Calculated properties

transition-state theory with Eckart tunneling on PW6B95-D3(BJ)//ωB97X-D3(BJ) predicts that the gas-phase addition MoO2(acac)2 + SiH4 → MoH(O)(SiH3O)(acac)2 (acac: acetylacetonate) (remark: not checked against measurements; may be far slower at low pressure) has a log10 of the high-pressure-limit rate constant (cm³ molecule⁻¹ s⁻¹) at 100 °C of -30.6, a log10 of the high-pressure-limit rate constant (cm³ molecule⁻¹ s⁻¹) at 200 °C of -27.0, a log10 of the high-pressure-limit rate constant (cm³ molecule⁻¹ s⁻¹) at 300 °C of -24.7 and a log10 of the high-pressure-limit rate constant (cm³ molecule⁻¹ s⁻¹) at 400 °C of -23.1.
transition-state theory with Eckart tunneling on CCSD(T)//ωB97X-D3(BJ) predicts that the gas-phase reaction TaF5 + CH3OH → Ta(CH3O)F4 + HF (remark: the same calculation in ωB97M-V missed its lab check on rates; overstated, as the saddle lies below the reactants; its basis overbinds saddles with such heavy atoms, so the barrier is probably too low) has a log10 of the high-pressure-limit rate constant (cm³ molecule⁻¹ s⁻¹) at 100 °C of -12.3, a log10 of the high-pressure-limit rate constant (cm³ molecule⁻¹ s⁻¹) at 200 °C of -12.6, a log10 of the high-pressure-limit rate constant (cm³ molecule⁻¹ s⁻¹) at 300 °C of -12.8 and a log10 of the high-pressure-limit rate constant (cm³ molecule⁻¹ s⁻¹) at 400 °C of -12.9.
transition-state theory with Eckart tunneling on ωB97M-V//ωB97X-D3(BJ) gives the gas-phase reaction between IrCl3 and atomic H yielding IrCl2 and HCl by abstraction (remark: not checked against measurements; in ωB97M-V at 300 °C it's limited by collisions, so only an upper bound; overstated, as the saddle lies below the reactants; strong spin-orbit coupling is left out) a log10 of the high-pressure-limit rate constant (cm³ molecule⁻¹ s⁻¹) at 100 °C of -8.7, a log10 of the high-pressure-limit rate constant (cm³ molecule⁻¹ s⁻¹) at 200 °C of -8.6, a log10 of the high-pressure-limit rate constant (cm³ molecule⁻¹ s⁻¹) at 300 °C of -8.6 and a log10 of the high-pressure-limit rate constant (cm³ molecule⁻¹ s⁻¹) at 400 °C of -8.5.
transition-state theory with Eckart tunneling on ωB97M-V//ωB97X-D3(BJ) gives the gas-phase reaction Hf(CH3O)(MeCp)2(CH3) + HOSiH2OSiH2OH → Hf(OSiH2OSiH2OH)(CH3O)(MeCp)(CH3) + MeCpH (second reactant: a molecular model of a pair of neighbouring silanols; surface modeled: silica; MeCpH: 1-methylcyclopentadiene) (remark: not checked against measurements; a proton relay through the neighboring OH wasn't searched, and can be far lower) a log10 of the high-pressure-limit rate constant (cm³ molecule⁻¹ s⁻¹) at 100 °C of -21.3, a log10 of the high-pressure-limit rate constant (cm³ molecule⁻¹ s⁻¹) at 200 °C of -20.6, a log10 of the high-pressure-limit rate constant (cm³ molecule⁻¹ s⁻¹) at 300 °C of -20.0 and a log10 of the high-pressure-limit rate constant (cm³ molecule⁻¹ s⁻¹) at 400 °C of -19.6.
transition-state theory with Eckart tunneling on PBE0-D3(BJ)//ωB97X-D3(BJ) gives the gas-phase reaction RuCp2 + Si(CH3)(OSiH3)3 → Ru(CH3)Cp + Si(OSiH3)3(cyclo[CHCHCHCHCH]) (second reactant: a molecular model of a methyl; surface modeled: a low-k organosilicate) (remark: not checked against measurements; another of the model's groups binds in the highest saddle, which may lie too low; part of the path wasn't followed, so the barrier may be higher) a log10 of the high-pressure-limit rate constant (cm³ molecule⁻¹ s⁻¹) at 100 °C of -62.8, a log10 of the high-pressure-limit rate constant (cm³ molecule⁻¹ s⁻¹) at 200 °C of -53.0, a log10 of the high-pressure-limit rate constant (cm³ molecule⁻¹ s⁻¹) at 300 °C of -46.5 and a log10 of the high-pressure-limit rate constant (cm³ molecule⁻¹ s⁻¹) at 400 °C of -41.9.
transition-state theory with Eckart tunneling on PBE0-D3(BJ)//ωB97X-D3(BJ) predicts that the gas-phase ligand exchange Rh(cod)Cp + AlH3 → RhH(cod) + AlH2Cp (cod: 1,5-cyclooctadiene) (remark: not checked against measurements; in ωB97M-V at 300 °C it's limited by the products' separation, so only an upper bound; one step's saddle wasn't found in DFT) has a log10 of the high-pressure-limit rate constant (cm³ molecule⁻¹ s⁻¹) at 100 °C of -23.5, a log10 of the high-pressure-limit rate constant (cm³ molecule⁻¹ s⁻¹) at 200 °C of -20.0, a log10 of the high-pressure-limit rate constant (cm³ molecule⁻¹ s⁻¹) at 300 °C of -17.7 and a log10 of the high-pressure-limit rate constant (cm³ molecule⁻¹ s⁻¹) at 400 °C of -16.1.
transition-state theory with Eckart tunneling on PBE0-D3(BJ)//ωB97X-D3(BJ) gives the gas-phase reaction MoO2Br2 + Si(OH)(OSiH3)3 → MoO2(OH)Br + SiBr(OSiH3)3 (second reactant: a molecular model of a lone silanol; surface modeled: silica) (remark: not checked against measurements) a log10 of the high-pressure-limit rate constant (cm³ molecule⁻¹ s⁻¹) at 100 °C of -28.5, a log10 of the high-pressure-limit rate constant (cm³ molecule⁻¹ s⁻¹) at 200 °C of -26.1, a log10 of the high-pressure-limit rate constant (cm³ molecule⁻¹ s⁻¹) at 300 °C of -24.5 and a log10 of the high-pressure-limit rate constant (cm³ molecule⁻¹ s⁻¹) at 400 °C of -23.4.
transition-state theory with Eckart tunneling on ωB97M-V//ωB97X-D3(BJ) predicts that the gas-phase protolysis Ru(C2H5)Cp(CO)2 + N2H4 → Ru(NH2NH)Cp(CO)2 + C2H6 (remark: this method missed its lab check on rates) has a log10 of the high-pressure-limit rate constant (cm³ molecule⁻¹ s⁻¹) at 100 °C of -45.8, a log10 of the high-pressure-limit rate constant (cm³ molecule⁻¹ s⁻¹) at 200 °C of -39.5, a log10 of the high-pressure-limit rate constant (cm³ molecule⁻¹ s⁻¹) at 300 °C of -35.2 and a log10 of the high-pressure-limit rate constant (cm³ molecule⁻¹ s⁻¹) at 400 °C of -32.1.
transition-state theory with Eckart tunneling on CCSD(T)//ωB97X-D3(BJ) predicts that the homogeneous gas reaction in which SiF4 and AlH(CH3)2 swap ligands to yield SiHF3 and Al(CH3)2F (remark: not checked against measurements; overstated, as the saddle lies below the reactants) has a log10 of the high-pressure-limit rate constant (cm³ molecule⁻¹ s⁻¹) at 100 °C of -13.4, a log10 of the high-pressure-limit rate constant (cm³ molecule⁻¹ s⁻¹) at 200 °C of -13.6, a log10 of the high-pressure-limit rate constant (cm³ molecule⁻¹ s⁻¹) at 300 °C of -13.8 and a log10 of the high-pressure-limit rate constant (cm³ molecule⁻¹ s⁻¹) at 400 °C of -13.8.
transition-state theory with Eckart tunneling on PW6B95-D3(BJ)//ωB97X-D3(BJ) (ωB97X-V for some structures) predicts that the gas-phase oxidative addition MoCp(CO)(NO) + H2 → MoH2Cp(CO)(NO) (remark: the same calculation in ωB97M-V missed its lab check on rates; needs a change of spin, so may be far slower; may be far slower at low pressure; the pair may be trapped as a complex; a path in another spin may be far faster) has a log10 of the rate constant in cm³ molecule⁻¹ s⁻¹ (100 °C, quintet path, high-pressure limit) of -39.5, a log10 of the rate constant in cm³ molecule⁻¹ s⁻¹ (200 °C, quintet path, high-pressure limit) of -33.4, a log10 of the rate constant in cm³ molecule⁻¹ s⁻¹ (300 °C, quintet path, high-pressure limit) of -29.4 and a log10 of the rate constant in cm³ molecule⁻¹ s⁻¹ (400 °C, quintet path, high-pressure limit) of -26.5.
transition-state theory with Eckart tunneling on PBE0-D3(BJ)//ωB97X-D3(BJ) gives the gas-phase reaction between SiCl(CH3)3 and atomic H yielding Si(CH3)3 and HCl by abstraction a log10 of the high-pressure-limit rate constant (cm³ molecule⁻¹ s⁻¹) at 100 °C of -20.8, a log10 of the high-pressure-limit rate constant (cm³ molecule⁻¹ s⁻¹) at 200 °C of -18.7, a log10 of the high-pressure-limit rate constant (cm³ molecule⁻¹ s⁻¹) at 300 °C of -17.3 and a log10 of the high-pressure-limit rate constant (cm³ molecule⁻¹ s⁻¹) at 400 °C of -16.2.
transition-state theory with Eckart tunneling on PW6B95-D3(BJ)//ωB97X-D3(BJ) predicts that the gas-phase reaction between Nb(CH3O)5 and atomic H yielding Nb(CH3O)4(HCHO) and H2 by abstraction (remark: not checked against measurements) has a log10 of the high-pressure-limit rate constant (cm³ molecule⁻¹ s⁻¹) at 100 °C of -12.7, a log10 of the high-pressure-limit rate constant (cm³ molecule⁻¹ s⁻¹) at 200 °C of -12.4, a log10 of the high-pressure-limit rate constant (cm³ molecule⁻¹ s⁻¹) at 300 °C of -12.1 and a log10 of the high-pressure-limit rate constant (cm³ molecule⁻¹ s⁻¹) at 400 °C of -11.9.
transition-state theory with Eckart tunneling on PBE0-D3(BJ)//ωB97X-D3(BJ) predicts that the gas-phase abstraction reaction of SiBr4 with SiH3 to give SiBr3 and SiH3Br has a log10 of the high-pressure-limit rate constant (cm³ molecule⁻¹ s⁻¹) at 100 °C of -15.4, a log10 of the high-pressure-limit rate constant (cm³ molecule⁻¹ s⁻¹) at 200 °C of -14.9, a log10 of the high-pressure-limit rate constant (cm³ molecule⁻¹ s⁻¹) at 300 °C of -14.6 and a log10 of the high-pressure-limit rate constant (cm³ molecule⁻¹ s⁻¹) at 400 °C of -14.3.
transition-state theory with Eckart tunneling on r2SCAN-D4//ωB97X-D3(BJ) gives the gas-phase reaction Hf(CH3)2Cp2 + Si(OH)(OSiH3)3 → Hf(OSi(OSiH3)3)(CH3)2Cp + CpH (second reactant: a molecular model of a lone silanol; surface modeled: silica) (remark: not checked against measurements; part of the path wasn't followed, so the barrier may be higher) a log10 of the high-pressure-limit rate constant (cm³ molecule⁻¹ s⁻¹) at 100 °C of -23.2, a log10 of the high-pressure-limit rate constant (cm³ molecule⁻¹ s⁻¹) at 200 °C of -22.1, a log10 of the high-pressure-limit rate constant (cm³ molecule⁻¹ s⁻¹) at 300 °C of -21.4 and a log10 of the high-pressure-limit rate constant (cm³ molecule⁻¹ s⁻¹) at 400 °C of -20.8.
transition-state theory with Eckart tunneling on r2SCAN-D4//ωB97X-D3(BJ) gives the gas-phase oxidative addition PtCl2(CO) + SiH2Cl2 → Pt(SiH2Cl)Cl3(CO) (remark: the same calculation in ωB97M-V missed its lab check on rates; part of the path wasn't followed, so the barrier may be higher; overstated, as the saddle lies below the reactants; may be far slower at low pressure) a log10 of the high-pressure-limit rate constant (cm³ molecule⁻¹ s⁻¹) at 100 °C of -12.9, a log10 of the high-pressure-limit rate constant (cm³ molecule⁻¹ s⁻¹) at 200 °C of -13.4, a log10 of the high-pressure-limit rate constant (cm³ molecule⁻¹ s⁻¹) at 300 °C of -13.8 and a log10 of the high-pressure-limit rate constant (cm³ molecule⁻¹ s⁻¹) at 400 °C of -14.0.
transition-state theory with Eckart tunneling on PBE0-D3(BJ)//ωB97X-D3(BJ) (ωB97X-V for some structures) predicts that the gas-phase reaction MoOF4 + SiH3NHSiH3 → MoO(N(SiH3)2)F3 + HF (second reactant: a molecular model of an imide bridge; surface modeled: silicon nitride) (remark: not checked against measurements) has a log10 of the high-pressure-limit rate constant (cm³ molecule⁻¹ s⁻¹) at 100 °C of -21.5, a log10 of the high-pressure-limit rate constant (cm³ molecule⁻¹ s⁻¹) at 200 °C of -20.2, a log10 of the high-pressure-limit rate constant (cm³ molecule⁻¹ s⁻¹) at 300 °C of -19.3 and a log10 of the high-pressure-limit rate constant (cm³ molecule⁻¹ s⁻¹) at 400 °C of -18.7.